Computed values

At the GGA-PBEsol level, MgCdZn2S4 (R3m) shows a formation energy from the elements of -0.9 eV atom⁻¹.